DFT results

amorphous SiO₂ with 4.1 OH/nm², tricarbonyl(2,3-dimethylbutadiene)ruthenium adsorbed on a full inhibitor layer of (dimethylamino)trimethylsilane (bound by SiMe3(NMe2) + H* → SiC3H9* + C2H7N; 2.8 per nm²), less one molecule per cell,, cell footprint 1.45 nm² by rev-vdW-DF2//r2SCAN+rVV10 (remark: not checked against measurements; one patch of a glass that a learned potential made; the slab has a lower form) => E_ads of the molecule (negative = bound) -0.57 eV
bare Cu(111), (cyclopentadienyl)tris(dimethylamido)hafnium adsorbed on a full inhibitor layer of acetic acid (bound by AcOH → C2H3O2* + ½ H2; 6.7 per nm²), less one molecule per cell,, 1.48 nm² cell by r2SCAN+rVV10 (remark: not checked against measurements) => E_ads of the molecule (negative = bound) -0.75 eV